Task: estimate the DFT-PBEsol result for the monoclinic W6C5(010) surface in C2/m (9.1 Å film).
Answer: DOS within ~0.2 eV of E_F 0.475 states/eV per atom